With r2SCAN, we obtain for tetragonal lithium indate (I41/amd) a ρ of 5.86 g cm⁻³, an energy above the lowest-energy combination of other phases of -42 meV/atom and a cohesive energy (E_coh) of 4.36 eV atom⁻¹.